Simulation summary

compound, case, theory, remark, result
GeSe with an amorphous structure, "reaction Ge-Ge + CH3OH → Ge-OCH3 + H-Ge of one molecule with one Ge-Ge bond, at one 2.55 Å bond picked for a low transition state, with the attacked Ge bonded to 1 Se and 3 Ge, and the leaving Ge to 3 Se and 1 Ge at angles of 110°, 110° and 127° to the bond, before the molecule comes", r2SCAN+rVV10, a learned potential made the glass, Bader charge of the attacked Ge 0.31 e; Bader charge of the leaving Ge 0.69 e
GeSe₂ with an amorphous structure, "reaction Ge-Se + H2 → Ge-H + H-Se of one molecule with one Ge-Se bond, at the transition state, at one 2.4 Å Ge–Se bond picked for a low product, with the attacked Ge bonded to 4 Se, and the leaving Se to 2 Ge at 79° to the bond", r2SCAN+rVV10, a learned potential made the glass, Bader charge of the attacked Ge 0.92 e; Bader charge of the leaving Se -0.59 e; Bader charge of the molecule's attacking H -0.07 e; Bader charge of the transferred H 0.03 e
GeS₂ with an amorphous structure, "reaction Ge-S + H2S → Ge-SH + H-S of one molecule with one Ge-S bond, clean site, no molecule yet, reactive Ge–S bond of 2.42 Å, one chosen for a low product, attacked Ge bound to 2 S, leaving S bound to 2 Ge, angle 89° to the bond", r2SCAN+rVV10, a learned potential made the glass, Bader charge of the attacked Ge 0.89 e; Bader charge of the leaving S -0.76 e